r2SCAN run on V6IrRh3 [Amm2, no. 38] finished: mean separation ⟨d⟩ between iridium and its 4 closest neighbors = 2.519 angstrom